Simulation summary

crystal & system & functional & remark & result \\
\hline
pristine (0001) facet of β-phase Si3N4 & Si atom (bonded to 3 H and N; one of 3 alike) of intact adsorbed trisilylamine, coverage 0.67 per nm² & HSE06 ΔSCF on r²SCAN+rVV10 geometries & its lab check passed, but had no case like this; the surface is metastable, as it has a lower form; at best metastable, as a reacted form is lower & core-level Si 2p3/2 binding energy (from the vacuum level of the adsorbate-free surface, calibrated to one measured line) 107.86 eV; core-level Si 2p3/2 binding-energy shift (relative to the substrate's own line) 1.05 eV \\
(0001) surface of ruthenium with every fcc hollow occupied by one hydrogen atom & Si atom (bonded to 3 O and C) of intact adsorbed (3-aminopropyl)triethoxysilane, coverage 0.63 per nm² & PBEsol ΔSCF on r²SCAN+rVV10 geometries & its lab check passed, but had no case like this; at best metastable, as a reacted form is lower; the hole is probably overscreened in this small cell & core-level Si 2p3/2 binding energy (from the Fermi level, calibrated to one measured line) 101.78 eV \\
bare Pd(111) & Si atom (bonded to 2 N and 2 C) of intact adsorbed SiMe2(NMe2)2, coverage 0.95 per nm² & RPBE ΔSCF on r²SCAN+rVV10 geometries & its lab check passed, but had no case like this & core-level Si 2p3/2 binding energy (from the Fermi level, calibrated to one measured line) 101.44 eV \\
dried amorphous SiO2, with strained, exposed Si and 1.4 free OH per nm² & Si atom (bonded to 3 O and C) of intact adsorbed SiPh(OMe)3, coverage 0.69 per nm² & HSE06 ΔSCF on r²SCAN+rVV10 geometries & its lab check passed, but had no case like this; one small patch, and a learned potential made the glass; the surface is metastable, as it has a lower form; at best metastable, as a reacted form is lower & core-level Si 2p3/2 binding energy (from the vacuum level of the adsorbate-free surface, calibrated to one measured line) 108.66 eV; core-level Si 2p3/2 binding-energy shift (relative to the substrate's own line) -0.19 eV \\
clean C54-TiSi2(001) & surface Si atom (bonded to 2 Si and 3 Ti, and to C of the adsorbate; 0.1 Å below the adsorbate-free surface's top heavy atom; one of 2 alike) beside intact adsorbed CF2, coverage 0.64 per nm² & r²SCAN ΔSCF on r²SCAN+rVV10 geometries & its lab check passed, but had no case like this; the thin slab distorts; the surface is metastable, as it has a lower form; at best metastable, as a reacted form is lower & core-level Si 2p3/2 binding energy (from the Fermi level, calibrated to one measured line) 99.26 eV; core-level Si 2p3/2 binding-energy shift (relative to the substrate's own line) 0.29 eV; initial-state part of the Si 2p3/2 shift (relative to the substrate's own line) 0.26 eV; final-state (screening) part of the Si 2p3/2 shift (relative to the substrate's own line) 0.03 eV \\
Si(100)-(2×1) with every dimer capped by one NH2 and one H, the NH2 groups aligned on one side of the row & surface Si atom (bonded to H and Si, and to 2 O of the adsorbate; 0.8 Å below the adsorbate-free surface's top heavy atom) beside reacted RuO4 (split into ORu (on Si) and 3 × O (on Si)), coverage 0.85 per nm² & PBEsol ΔSCF on r²SCAN+rVV10 geometries & its lab check passed, but had no case like this; other products may be lower & core-level Si 2p3/2 binding energy (from the vacuum level of the adsorbate-free surface, calibrated to one measured line) 104.90 eV; core-level Si 2p3/2 binding-energy shift (relative to the substrate's own line) 1.51 eV \\
hydroxyl-terminated wurtzite ZnO(0001) with bridging OH at a surface density of 5.6 nm⁻² & Si atom (bonded to 3 H and Si, and to O of the surface) of intact adsorbed Si2H6, coverage 0.92 per nm² & HSE06 ΔSCF on r²SCAN+rVV10 geometries & its lab check passed, but had no case like this; the slab has an unscreened polarization field; the slab's own field lowers the top's lines by roughly 0.2 eV against the substrate's; at best metastable, as a reacted form is lower; a bond of the surface opens & core-level Si 2p3/2 binding energy (from the vacuum level of the adsorbate-free surface, calibrated to one measured line) 104.30 eV \\
Si0.5Ge0.5(100)-(2×1) with the dangling bond of every dimer atom saturated by one Cl & surface Si atom (bonded to Cl and Ge, and to 2 O of the adsorbate; 1.2 Å below the adsorbate-free surface's top heavy atom) beside reacted O3 (split into 2 × O (on Si) and O (on Ge and Si)), coverage 0.82 per nm² & r²SCAN ΔSCF on r²SCAN+rVV10 geometries & one random arrangement of the alloy; other products may be lower & core-level Si 2p3/2 binding energy (from the vacuum level of the adsorbate-free surface, calibrated to one measured line) 107.29 eV; core-level Si 2p3/2 binding-energy shift (relative to the substrate's own line) 1.98 eV; initial-state part of the Si 2p3/2 shift (relative to the substrate's own line) 0.84 eV; final-state (screening) part of the Si 2p3/2 shift (relative to the substrate's own line) 1.14 eV \\
clean NiSi(010) (Pnma setting, b the shortest axis) & Si atom (bonded to O and 3 C) of intact adsorbed SiMe3(OH), coverage 0.89 per nm² & PBEsol ΔSCF on r²SCAN+rVV10 geometries & its lab check passed, but had no case like this; the thin slab distorts; the surface is metastable, as it has a lower form; the hole is probably overscreened in this small cell & core-level Si 2p3/2 binding energy (from the Fermi level, calibrated to one measured line) 101.90 eV; core-level Si 2p3/2 binding-energy shift (relative to the substrate's own line) 2.13 eV \\
a-Al2O3 with OH coverage of 7.2 nm⁻² & Si atom (in SiH3; bonded to 3 H, and to O of the surface) of the adsorbed product of the step O-H* + SiH3(NiPr2) → O-SiH3* + HNiPr2, coverage 0.90 per nm² & r²SCAN ΔSCF on r²SCAN+rVV10 geometries & its lab check passed, but had no case like this; one small patch, and a learned potential made the glass; the surface is metastable, as it has a lower form; the product may have lower forms & core-level Si 2p3/2 binding energy (from the vacuum level of the adsorbate-free surface, calibrated to one measured line) 106.08 eV \\
GaAs(110) fully covered with Ga-OH and As-H groups (one OH per top Ga, one H per top As) & Si atom (in Cl5Si2; bonded to 2 Cl and Si, and to O of the surface) of the adsorbed product of the step O-H* + Si2Cl6 → O-Si(SiCl3)Cl2* + HCl (SiCl3 = trichlorosilyl), coverage 0.74 per nm² & PBEsol ΔSCF on r²SCAN+rVV10 geometries & its lab check passed, but had no case like this; the surface is metastable, as it has a lower form; the product may have lower forms & core-level Si 2p3/2 binding energy (from the vacuum level of the adsorbate-free surface, calibrated to one measured line) 107.12 eV \\
hydroxylated anatase TiO2(001), with 4.7 terminal OH per nm² & Si atom (bonded to C and 3 Cl, and to O of the surface) of intact adsorbed Si(nPr)Cl3, coverage 0.78 per nm² & PBEsol ΔSCF on r²SCAN+rVV10 geometries & its lab check passed, but had no case like this; the real surface's full reconstruction is left out & core-level Si 2p3/2 binding energy (from the vacuum level of the adsorbate-free surface, calibrated to one measured line) 107.64 eV \\